Computed values

Compound & Symmetry & System & Method & Remark & Result \\
\hline
ordered TiCl1.5I1.5 & No. 189 & - & r2SCAN+D3(BJ) & - & lattice parameter a 6.961 Å; cell parameter along the c axis 6.057 Å \\
Na3Pt10Si5 & No. 155 & - & DFT (r2SCAN) & - & lattice parameter a 10.18 Å; cell parameter along the c axis 10.18 Å \\
L12 Fe3Ga & Pm-3m & Be substituting for Fe, 16.7% Be & DFT-PBEsol & - & lattice parameter a 3.552 Å; average distance from the dopant site to its 12 nearest neighbors 2.512 Å; atomic volume change ΔΩ/Ω_0 -3.780 % \\
YAuO & No. 129 & zirconium incorporated on the yttrium sublattice, 1 in 8 & DFT (r2SCAN) & - & lattice parameter a 3.811 Å; cell parameter along the c axis 7.186 Å; average distance from the dopant site to its 4 nearest neighbors 2.062 Å; atomic volume change ΔΩ/Ω_0 -2.099 % \\
Ti3AlC & No. 12 & cobalt incorporated on the aluminum sublattice, 1 in 7 & DFT (r2SCAN) & - & lattice parameter a 5.881 Å; lattice parameter b 5.884 Å; cell parameter along the c axis 4.160 Å; average distance from the dopant site to its 12 nearest neighbors 2.901 Å; atomic volume change ΔΩ/Ω_0 -0.519 % \\
NaNbRhIn & No. 216 & - & hybrid DFT (HSE06) & - & lattice parameter a 6.461 Å; ρ 8.215 g cm⁻³; average nearest-neighbor distance 2.797 Å; mean bond length at the Na site for 8-fold coordination 2.798 Å \\
SiS2 (silicon(IV) sulfide) & No. 14 & bismuth incorporated on the sulfur sublattice (site 2 of 2), 1 in 24 & r2SCAN+D3(BJ) & - & lattice parameter a 6.285 Å; lattice parameter b 7.816 Å; cell parameter along the c axis 5.941 Å; average distance from the dopant site to its 2 nearest neighbors 2.623 Å; atomic volume change ΔΩ/Ω_0 3.493 % \\
TlSe-type InGaTe2 & I4/mcm & Ca substituting for In, 1 in 8 & DFT (r2SCAN) & - & lattice parameter a 8.485 Å; cell parameter along the c axis 6.785 Å; average distance from the dopant site to its 10 nearest neighbors 3.535 Å; atomic volume change ΔΩ/Ω_0 -1.394 % \\
ordered Ta0.5Nb0.5C & No. 164 & boron incorporated on the carbon sublattice (next to 4 Nb and 1 Ta), 1 in 16 & DFT (r2SCAN) & - & lattice parameter a 3.706 Å; cell parameter along the c axis 8.870 Å; average distance from the dopant site to its 5 nearest neighbors 2.206 Å; atomic volume change ΔΩ/Ω_0 0.579 % \\
ordered BaS0.2Se0.8 & No. 71 & phosphorus incorporated on the selenium sublattice (site 2 of 2), 1 in 20 & DFT (r2SCAN) & - & lattice parameter a 4.667 Å; lattice parameter b 6.599 Å; cell parameter along the c axis 23.37 Å; average distance from the dopant site to its 6 nearest neighbors 3.319 Å; atomic volume change ΔΩ/Ω_0 -0.009 % \\
Mo2VS3Se3 & No. 8 & - & r2SCAN+D3(BJ) & - & lattice parameter a 15.45 Å; lattice parameter b 3.243 Å; cell parameter along the c axis 7.300 Å; ρ 5.633 g cm⁻³; average nearest-neighbor distance 2.412 Å; interaxial angle β in the conventional cell 111.8 ° \\
I (elemental iodine) & No. 5 & chlorine on a lattice site (site 3 of 4), 1 in 24 & rVV10 & doubtful & lattice parameter a 7.690 Å; cell parameter along the c axis 14.69 Å; average distance from the dopant site to its 2 nearest neighbors 2.768 Å; atomic volume change ΔΩ/Ω_0 -1.588 % \\
AgCuAl6 & Fm-3m & Co substituting for Cu, 1 in 4 & DFT (r2SCAN) & - & lattice parameter a 7.907 Å; average distance from the dopant site to its 12 nearest neighbors 2.744 Å; atomic volume change ΔΩ/Ω_0 -1.082 % \\
double perovskite Sr2CoTeO6 & - & antimony incorporated on the cobalt sublattice, 1 in 4 & DFT (r2SCAN) & - & lattice parameter a 5.704 Å; lattice parameter b 5.698 Å; cell parameter along the c axis 9.885 Å; average distance from the dopant site to its 6 nearest neighbors 2.169 Å; atomic volume change ΔΩ/Ω_0 4.370 % \\
Hf3Pt2Se10 & C2/m & I substituting for Se (site 5 of 5), 5% I & r2SCAN+D3(BJ) & - & lattice parameter a 13.87 Å; lattice parameter b 3.748 Å; cell parameter along the c axis 14.15 Å; atomic volume change ΔΩ/Ω_0 1.266 % \\
Pd6Ge2Sb & P31m & - & DFT (r2SCAN) & - & lattice parameter a 7.051 Å; cell parameter along the c axis 3.322 Å \\
RbNaPtAs2 & No. 63 & - & DFT (r2SCAN) & - & lattice parameter a 6.629 Å; lattice parameter b 12.62 Å; cell parameter along the c axis 6.193 Å \\
PtGeS2Se & No. 12 & - & r2SCAN+rVV10 & - & lattice parameter a 14.47 Å; lattice parameter b 3.525 Å; cell parameter along the c axis 9.415 Å \\
TiVO4 & No. 11 & - & hybrid DFT (HSE06) & - & lattice parameter a 5.848 Å; lattice parameter b 3.674 Å; cell parameter along the c axis 8.904 Å; ρ 2.827 g cm⁻³; average nearest-neighbor distance 1.762 Å; interaxial angle β in the conventional cell 91.45 ° \\
BaYCuSe3 & No. 63 & phosphorus incorporated on the selenium sublattice (4-fold site), 1 in 18 & DFT (r2SCAN) & - & lattice parameter a 4.169 Å; lattice parameter b 14.04 Å; cell parameter along the c axis 10.61 Å; average distance from the dopant site to its 4 nearest neighbors 2.507 Å; atomic volume change ΔΩ/Ω_0 -0.327 % \\
ScCrO4 & No. 63 & manganese incorporated on the chromium sublattice, 1 in 6 & DFT (r2SCAN) & - & lattice parameter a 5.623 Å; lattice parameter b 8.345 Å; cell parameter along the c axis 6.552 Å; average distance from the dopant site to its 4 nearest neighbors 1.687 Å; atomic volume change ΔΩ/Ω_0 -0.858 % \\
Nb3Se5 & No. 1 & sulfur incorporated on the selenium sublattice (site 4 of 10), 1 in 30 & DFT (r2SCAN) & - & lattice parameter a 6.083 Å; lattice parameter b 7.471 Å; cell parameter along the c axis 8.243 Å; average distance from the dopant site to its 4 nearest neighbors 2.542 Å; atomic volume change ΔΩ/Ω_0 -0.508 % \\
CuSiO3 & Pmma & Ca substituting for Cu, 1 in 8 & r2SCAN+D3(BJ) & not the ground state & lattice parameter a 9.180 Å; lattice parameter b 2.833 Å; cell parameter along the c axis 4.501 Å; average distance from the dopant site to its 4 nearest neighbors 2.228 Å; atomic volume change ΔΩ/Ω_0 3.890 % \\
FrAg3S2 & No. 164 & phosphorus incorporated on the sulfur sublattice, 1 in 12 & DFT (r2SCAN) & - & lattice parameter a 5.902 Å; cell parameter along the c axis 6.479 Å; average distance from the dopant site to its 3 nearest neighbors 2.391 Å; atomic volume change ΔΩ/Ω_0 0.574 % \\